First-principles data

With r2SCAN+rVV10, we obtain for a Si atom (bonded to 3 C and Cl) of intact adsorbed SiMe3Cl on bare Cu₂O(111) surface (at a coverage of 0.81/nm²) (remark: another termination may be more stable; the surface is metastable, as it has a lower form; includes a rearrangement of the slab; at best metastable, as a reacted form is lower) a d_min(Si–C) of 1.85 Å, a longest Si–C bond length of 1.86 Å, an internuclear distance of the silicon-chlorine bond of 2.16 Å and a vertical position with respect to the top non-H surface atom prior to adsorption of 3.0 Å. With rev-vdW-DF2//r2SCAN+rVV10, we obtain for the ligand transfer O* + SO2Cl2 → O-SO2Cl* + Cl*, which hands Cl to a top Sc atom (originally bonded to 5 O) on (111)-oriented bixbyite Sc₂O₃ with a clean surface (1.67 nm² supercell) (remark: not checked against measurements; the ligand ends on another atom) a reaction energy referenced to the separated reactants of -2.79 eV and a best-site reaction energy, ΔEr, with the separated reactants as the zero of energy of -3.10 eV. With B2GP-PLYP-D3(BJ)//ωB97X-D3(BJ), we obtain for the gas-phase dissociative electron attachment e⁻ + Cr(CO)5(CNMe) → Cr(CO)5 + CNMe⁻ (as loosely held pieces) (CNMe: methyl isocyanide) (remark: not checked against measurements) a thermodynamic energy threshold E_thr at 0 K of 2.46 eV. Calculations on vacancy-mediated Ni diffusion in vanadium aluminium carbide (space group No. 194) (substituting for Al, as a complex with a vacant Al site) with r2SCAN (remark: not checked against measurements; activation energies built on it missed their lab check) yield an Em in the (001) plane of 0.88 eV and an E_saddle,max (solute hops) − E_min (solute–vacancy pair) of 0.88 eV. Calculations on an In atom (neighbours O at 2.10, 2.13, 2.17 and 2.20 Å; H at 1.87 Å; nearest metal Ga at 3.24 Å; 1.86 Å from the defect) at an O vacancy holding one H (charge +1; as H on metal; the missing O was bonded to 3 In and 1 Zn; nearest metals In at 2.2 Å, In at 2.5 Å, Zn at 2.5 Å, In at 2.5 Å and In at 3.0 Å) in amorphous In-Ga-Zn oxide (In:Ga:Zn = 1:3:6) with r2SCAN (remark: not checked against measurements; a learned potential made the glass; without the cell's charged background, about 0.2 eV higher per unit of positive charge; with the core hole its sign may differ) yield a ΔEB(In 1s, initial state) with respect to the pristine-film In average of 0.52 eV and an In 1s binding energy shift in the initial-state approximation, relative to the same atom without the defect of 0.23 eV. With PBEsol, we obtain for randomly distributed Nb_Mo substitutional defects in molybdenum (space group No. 229) (12.0 defects per 100 lattice sites) a mass density of 10.3 g/cm^3 and a volume change relative to the perfect crystal with the same number of lattice sites (uncertainty at least 0.5 percentage points) of 1.7 %. Calculations on the Al-Mg pair (Al_Si–Mg_Si) in 4H-carborundum (4H polytype, charge 0, spin 3/2, on the hexagonal site of Si and the quasi-cubic site of Si, about Cs symmetry, nucleus: Si with 4 C at 1.85 to 1.89 Å, 3.84 Å from the atom with the most spin, mean of 4 alike) with PBEsol on HSE06 geometries (remark: the isotropic part lacks core polarization) yield a Fermi-contact hyperfine coupling a for silicon-29 of 6.17 MHz and a ²⁹Si anisotropic HFCC A_aniso (A∥ = A_iso + 2A_aniso) of -0.41 MHz. Calculations on gaseous PtCl2(cod) (name: dichloro(1,5-cyclooctadiene)platinum) with G0W0@ωB97X-D3(BJ)//ωB97X-D3(BJ) (remark: not checked against measurements) yield a BE of occupied level 25 (levels counted from the highest, degeneracies grouped) of 23.5 eV, a BE of occupied level 26 (levels counted from the highest, degeneracies grouped) of 25.5 eV and a BE of occupied level 27 (levels counted from the highest, degeneracies grouped) of 27.2 eV. With r2SCAN-D4/SMD//B3LYP-D4, we obtain for the cleavage of the Si–Ge bond by aqueous NH₂O⁻ in the SiH₃-GeH₃ cluster model of SiGe (associative pathway, 3 additional explicit waters, etchant concentration 1 mol/L) (remark: this method missed its lab check; ωB97M-V's barriers for Ge and SiGe are far above those from measured etch rates) a largest free energy barrier at 25 °C measured from the reactants or any preceding minimum of 42.1 kJ/mol and a common logarithm of the transition-state theory (TST) rate per bond per second in 1 molar etchant at 25 °C of 5.4. With ωB97M-V//ωB97X-D3(BJ), we obtain for the gas-phase dissociation Y(NMe2)2(OH) → Y(NMe2)(OH) + NMe2 (remark: not checked against measurements) a bond dissociation energy D_0 of 3.54 eV. With rev-vdW-DF2, we obtain for the reaction Ni(Me-amd)* → Ni* + Me-amd* on Al-terminated Ni2Al3(10-11) (Me-amd: N,N'-dimethylacetamidinate) a d(Ni–N) at the transition state for the bond being cleaved of 2.96 Å, a ν‡ (magnitude of the imaginary frequency, fixed slab) of 40 cm-1, a transition-state net Bader charge of the adsorbate of -2.75 e and a zero-point energy correction to the forward activation energy of -0.01 eV. With LAK on r2SCAN geometries, we obtain for an O atom (bonded to 2 Ga and 1 Zn; 2.86 Å from the defect) at interstitial H (charge +1; as a hydroxyl; nearest metals Zn at 2.4 Å, Ga at 2.4 Å, Ga at 2.6 Å, Zn at 2.6 Å and Ga at 2.8 Å) in amorphous GaZnO_x (Ga/Zn = 2/1) (remark: such values missed their lab check; a learned potential made the glass; includes a lasting rearrangement of the glass) a ¹⁷O C_Q of 5.05 MHz. With r2SCAN ΔSCF on HSE06 geometries, we obtain for an O atom (bonded to 2 Si at 1.60 to 1.65 Å with an angle of 159°; 2.9 Å from the defect's centre; 0.4 Å into the amorphous SiO2 from the interface) at interstitial H (charge -1; 1.1 Å into the amorphous SiO2 from the interface) in a stack of SiO₂/Si(110) (remark: atoms' shifts narrowly missed their lab check; one small model of the interface) an O 1s CLS vs. mean BE inside defect-free a-SiO₂ of -1.47 eV. With r2SCAN-D4//ωB97X-D3(BJ), we obtain for the gas-phase dissociative electron attachment e⁻ + MnCp(CO)2(NCMe) → Mn(CO)2(NCMe)⁻ + Cp (NCMe: acetonitrile) (remark: not checked against measurements; the double hybrid and the other functionals disagree; a ground state's spin is unsure) a thermodynamic energy threshold E_thr at 0 K of 2.34 eV. Calculations on aqueous [SnI(H2O)5]⁺ (pentagonal pyramidal, singlet) with ωB97M-V/SMD//B3LYP-D4 with no outer waters (remark: a structure keeps a stray imaginary mode) yield an E_HOMO of -8.982 eV, an E(LUMO) (may correspond to a diffuse state) of 0.369 eV, a ΔG_solv (implicit solvent) of -319.1 kJ/mol and a μ (center-of-mass origin) of 9.60 D. With rev-vdW-DF2, we obtain for NH₂/Ru(0001) (methylcyclopentadienyl precoverage 1.9 nm⁻²) (supercell area of 1.59 nm²) (remark: this method missed its lab check on clean surfaces; the clean surface's cell may differ in width) a change in adsorption energy relative to the clean surface (positive = weaker binding) of 0.18 eV. With optB88-vdW//rev-vdW-DF2, we obtain for the reaction HCOOH* → HCOO* + H* on Ir(111) precovered with 7.8 CO per nm² (1.03 nm² cell) (remark: the same calculation in rev-vdW-DF2 missed its lab check on clean surfaces' barriers; the layer rearranges into a higher form than its reference, and a lower one may exist; any barrier to entering the layer is left out) an ETS − E(gas-phase reactant) of -0.10 eV. With r2SCAN, we obtain for an O atom (bonded to 2 Ga and 1 Zn; 2.92 Å from the defect) at an O vacancy (charge +2; the missing O was bonded to 4 Zn; nearest metals Zn at 2.3 Å, Zn at 2.4 Å, Zn at 2.4 Å, Zn at 3.3 Å and Zn at 3.4 Å) in InGaZnO₄ in the amorphous state (remark: such values missed their lab check; a learned potential made the glass) a ¹⁷O C_Q of 4.97 MHz and an EFG tensor asymmetry of 0.65. Calculations on an unsupported 0.62-nm-thick nanosheet with (110) faces, made of cobalt monosilicide (space group No. 198) (12 layers, Si on both surfaces, cut plane 0.58 Å above the next Co/Si layer, 3.7 Cl per nm² as an ordered adlayer on the top surface) with RPBE on rescaled r2SCAN geometries (remark: not checked against measurements) yield an adsorption energy per Cl atom relative to ½ Cl₂ (negative = bound, no ZPE) of -1.71 eV. With HSE06 on r2SCAN geometries, we obtain for an In atom (bonded to 6 O; 3.72 Å from the defect) at an O vacancy (charge +2; the missing O was bonded to 3 In and 1 Ga; nearest metals In at 2.4 Å, Ga at 2.5 Å, In at 2.5 Å, In at 2.6 Å and Ga at 3.3 Å) in amorphous InGaO_x (In/Ga = 2/1) (remark: such values missed their lab check, which had only other elements; a learned potential made the glass; includes a lasting rearrangement of the glass) a ¹¹⁵In NQCC (C_Q) of 281 MHz. Calculations on an excess Zr atom in non-crystalline NbN (atom relaxed after insertion at the largest voids, unweighted mean over sites) with RPBE on r2SCAN geometries (remark: the same calculation in r2SCAN missed its lab check; a learned potential made the glass; an estimate, as the glass settled further at some sites; other atoms move most in some hops; single hops understate the barrier to diffusion) yield a transition-state solution energy for the easiest hop, relative to bulk zirconium of 1.16 eV. With RPBE, we obtain for a Ge dangling bond (backed by three Ge) near the interface of HfO2 on Ge(001) (0.7 Å into the Ge from interface 2, the lower (001) face of Ge against HfO2, total charge 0, reaction: Ge-H + HF → Ge-F + H2) (remark: one path at one site in one model; an end point may not be fully relaxed; the path dips below its start; not checked against measurements) an energy of the initial state with respect to a lone neutral passivated site and a free HF molecule of -0.26 eV. With r2SCAN, we obtain for (211) cleavage of titanium(IV) carbide (space group No. 225) (split-plane cleavage, with C as the outermost species on one fracture face and Ti on the other) (remark: r2SCAN probably overstates the clean faces' magnetism; this cut was chosen for its relaxed work, and a flat one may break fewer bonds) a decohesion stress at 0.15 Å opening without atomic relaxation of 30.5 GPa, a decohesion stress at 0.3 Å opening without atomic relaxation of 49.5 GPa, a decohesion stress at 0.45 Å opening without atomic relaxation of 59.6 GPa, a decohesion stress at 0.6 Å opening without atomic relaxation of 63.6 GPa, a decohesion stress at 0.67 Å opening without atomic relaxation of 64.0 GPa and a decohesion stress at 0.8 Å opening without atomic relaxation of 62.7 GPa. Calculations on a Co atom occupying a Zr lattice site (Co_Zr) in monoclinic zirconium(IV) oxide (charge +1, spin 2, about C1 symmetry, nucleus: Zr with 7 O at 2.04 to 2.28 Å, 3.15 Å from the atom with the most spin) with r2SCAN on HSE06 geometries (remark: hardly checked against measurements for such a metal; a lower, rearranged state exists; the ground state is unsure; the isotropic part lacks core polarization; in a test radical the isotropic part was over 25% off the all-electron value) yield a ⁹¹Zr dipolar hyperfine term T (A∥ = a_iso + 2T) of -0.76 MHz. Calculations on an O atom (bonded to 1 In, 1 Ga and 1 Zn; 2.93 Å from the defect) at interstitial H (charge -1; as H on metal; nearest metals Zn at 1.6 Å, Zn at 1.7 Å, Ga at 2.5 Å, Zn at 2.5 Å and Ga at 3.0 Å) in a-In–Ga–Zn–O with cation ratio In:Ga:Zn = 2:1:3 with LAK on r2SCAN geometries (remark: such values missed their lab check; a learned potential made the glass; usually not the lowest form at this charge) yield a ¹⁷O C_Q of -5.77 MHz. With r2SCAN, we obtain for the Os interstitial (Osᵢ) in tungsten hemicarbide (space group No. 162) (remark: not checked against measurements) a heat of solution of Os from bulk osmium of 6.10 eV. With HSE06, we obtain for Ga on Hf's site next to La on Zr's site in HfZrO4 (space group Pc) (polar orthorhombic phase, Hf and Zr in alternate (001) planes, charge -1, spin 1/2, about C1 symmetry, nucleus: O with 2 Zr at 2.04 to 2.17 Å and 1 Hf at 2.13 Å, 2.58 Å from the atom with the most spin) (remark: this charge is never the stable one) a principal component of A(¹⁷O) with the smallest absolute value of -0.74 MHz, an intermediate-magnitude principal value of the ¹⁷O hyperfine tensor of -0.92 MHz, an oxygen-17 hyperfine interaction tensor eigenvalue farthest from zero of -21.1 MHz and a core contribution to the ¹⁷O Fermi contact term of 5.61 MHz. With r2SCAN on HSE06 geometries, we obtain for the Ca-F pair (Ca_Ga–Fᵢ) in gallium mononitride (charge -1, spin 1/2, about C1 symmetry, nucleus: N with 3 Ga at 1.89 to 2.04 Å and 1 Ca at 2.40 Å, with the most spin) a ¹⁴N quadrupole coupling constant e²qQ/h of 3.88 MHz and a site spin magnetisation (Voronoi-cell integration) of 0.745 electrons. With DD-RSH-CAM, we obtain for a Pd atom occupying a Ga lattice site (Pd_Ga) in ordered Ga₀.₂₅Al₀.₇₅P (space group No. 215) (alloy with ordered site occupancies) a d_min(Pd–P), q = +1 of 2.33 Å, a distance of the Pd atom from the lattice site, charge +1 of 0.20 Å, a d_min(Pd–P), q = 0 of 2.38 Å, a distance of the Pd atom from the lattice site, charge 0 of 0.01 Å, a d_min(Pd–P), q = -1 of 2.38 Å and a distance of the Pd atom from the lattice site, charge -1 of 0.15 Å. Calculations on V substituted at the Ru position in non-crystalline Ru₅₀Zr₅₀ (site-averaged) with PBEsol on r2SCAN geometries (remark: not checked against measurements; a learned potential made the glass; some hops differ from the host atom's; sites were chosen for an easy hop of the host's atom) yield a vacancy binding energy, Eb, with a neighbouring Ru vacancy (positive if attractive) of -0.31 eV. With r2SCAN-D4/SMD//B3LYP-D4, we obtain for the aqueous Ti(OH)₃-OTi(OH)₃ + F⁻ reaction (Ti–O cleavage, TiO₂ cluster model) (no explicit water beyond the model, etchant concentration 1 mol·L⁻¹, initial binding of the new group at the metal) (remark: this method missed its lab check; the change with temperature is unreliable; the metal has fewer neighbors than in many solids, so may react far more easily than its film; the metal may hold too few waters; with so few waters the barrier may be far off; ωB97M-V's barriers on metals are below measured ones; forms with a further bridge, which can be much lower, were left out) a common logarithm of the transition-state theory (TST) rate per bond per second in 1 molar etchant at 80 °C of 5.7. With HSE06, we obtain for an Al atom (bonded to 5 O at 1.83 to 2.03 Å; 1.8 Å from the defect's centre; 1.7 Å into the amorphous Al2O3 from the interface) at an O vacancy (charge +2; 0.1 Å into the amorphous Al2O3 from the interface) in a stack of a-ZrO₂-coated a-Al₂O₃ (remark: one small model of the interface; includes a wider rearrangement of the stack; atoms move off their sites; the defect has rebonded away from its first site) a ground-state intrinsic atomic orbital (IAO) charge on the aluminum atom of 1.27 e.